Computed values

Crystal & Method & Shortest interfacial Rh–Al bond, adsorbate Rh to surface Al [angstrom] & Shortest bond between an Rh atom of the adsorbate and an Rh atom of the surface [angstrom] & Shortest interfacial C–Rh bond, adsorbate C to surface Rh [angstrom] & Shortest interfacial C–Al bond, adsorbate C to surface Al [angstrom] & d_max(Rh-C) within the adsorbate [angstrom] & Longest C-C bond length in the adsorbate [angstrom] \\
\hline
Rh(C2H4)Cp adsorbed on Al/Rh-terminated RhAl(110) & rev-vdW-DF2 & 2.36 & 2.82 & 2.30 & 2.37 & 2.33 & 1.49 \\